First-principles data

Task: estimate the TASK result for interstitial H near the interface of amorphous SiO2 on β-Ga2O3(-201) (0.1 Å into the β-Ga2O3 from interface 2, bonded to 1 O at charge +1, bonded to 1 Ga at charge -1) (remark: one site in one model; a metastable level in HSE06; the H stays a proton, with its electrons on the stack's own atoms; its depth differs with its charge; the same calculation in HSE06 missed its lab check).
Answer: (0/-1) charge transition level above the VBM of β-Ga$_{2}$O$_{3}$ 1.68 eV